{"formula": "rhombohedral lanthanum iron oxide", "sg": "R-3c, #167", "case": "uniaxial [0001] strain of -2%", "xc": "r2SCAN+rVV10", "magnetic moment per atom [μ_B/atom]": 0.95, "experiment": "unstrained LaFeO3 (orthorhombic perovskite, Pnma): saturation moment per atom 0.0088 μB (single crystal, in a saturating field, weak ferromagnetic moment of canted antiferromagnet)"}
{"formula": "wurtzite CdO", "sg": "P63mc", "case": "+4.5% biaxial strain in the (10-10) plane, other dimensions held", "xc": "hybrid DFT (HSE06)", "computed band-gap energy [eV]": 1.02, "experiment": "unstrained CdO (Fm-3m): optical gap 2.1 eV (mostly optical gaps, may exceed electronic gap)"}